Calculated properties

Crystal  Symmetry  System  Theory  Result
orthorhombic Au₂V  Cmcm, #63  -1.5% equibiaxial strain in (001)  PBEsol  net spin moment 0.0 μB/atom
orthorhombic Ca₃PbS₄  Cmmm, #65  -  DD-PBE0  calculated lowest direct band-gap energy E_dir 3.465 eV